According to r2SCAN, Na2Cu2ThS4 in C2/m has an electrons per atom (filled shells, Cu 3d) of 9.7, a band centre from the valence band top (filled shells, Cu 3d) of -2.08 eV, an electrons per atom (filled shells, Th 6d) of 2.4, an electrons per atom (filled shells, Th 5f) of 0.7, a band centre from the valence band top (filled shells, Th 5f) of -2.09 eV and an electrons per atom (filled shells, S 3p) of 4.8.